{"formula": "Rb₂AuCl", "sg": "Cmcm, no. 63", "xc": "r²SCAN", "electron effective mass [mₑ]": 0.57}
{"formula": "Ru2Cu2Co", "sg": "Immm", "case": "on the lattice of Ru2Rh2Co", "xc": "r²SCAN", "remark": "without LO-TO splitting", "maximum zone-center phonon frequency (no LO-TO splitting) [cm⁻¹]": 212}